Simulation summary

With r²SCAN with semicore states, we obtain for an O atom (bonded to 3 Ga at 1.80 to 1.99 Å) in a-InGaZnO4 (cooling rate 270 K/ps) (quenched structure 7, no defects) (remark: such values missed their lab check; a learned potential made the glass) a nuclear quadrupole coupling constant C_Q of ¹⁷O of 4.50 MHz.